{"compound": "PdHg(101) [P4/mmm] on a Cu2CdGeSe4(001) [I-42m] substrate", "method": "r²SCAN+rVV10 with HSE06 band edges", "remark": "this method failed a lab check: a barrier's change between two metals on one substrate", "n-type SBH [eV]": 0.0195, "p-type SBH [eV]": 0.808}
{"compound": "ZrN(100) [Fm-3m] on a BaGeO3(001) [P212121] substrate", "method": "r²SCAN+rVV10 with HSE06 band edges", "remark": "this method failed a lab check: a barrier's change between two metals on one substrate", "n-type SBH [eV]": 0.0209, "p-type SBH [eV]": 5.48}
{"compound": "R-3m KLaO2(0001) on P63/mmc WSe2(0001)", "method": "r²SCAN+rVV10", "work of interfacial separation [J/m2]": 0.228, "smallest cross-interface atomic separation [Å]": 3.27, "dipole potential step across the interface [eV]": -1.83}
{"compound": "WTe2/WS2 bilayer", "method": "r²SCAN+rVV10 with HSE06 band edges", "remark": "this method failed a lab check: barrier for holes", "valence band offset Ev(WS2) − Ev(WTe2) [eV]": -1.09}